DFT results

GeSi5N8 (Pm), neutral Ge-on-Si antisite defect (Ge_Si) (site 2 of 5), 28-atom cell, from the pure elements by DFT (LDA) (remark: doubtful: it includes the strain energy of another functional's geometry) => formation energy 2.80 eV
Ga4SbAs3 (P-43m), neutral As vacancy, 32-atom cell, from the pure elements by PBE+D3(BJ) (remark: doubtful: it includes the strain energy of another functional's geometry) => formation energy 2.49 eV
Sc4Ir7Si6 (Im-3m), neutral vacant Ir site (Va_Ir) (6-fold site), 34-atom cell, from the pure elements by DFT (PBE) => formation energy 5.33 eV
Zn3GeO4 (R3m), neutral vacant Zn site (Va_Zn) (site 1 of 3), 32-atom cell, from the pure elements by rev-vdW-DF2 (remark: doubtful: the cells may differ in a second way, such as a distortion that only some of them made, so their differences needn't come from the stated change) => formation energy 0.31 eV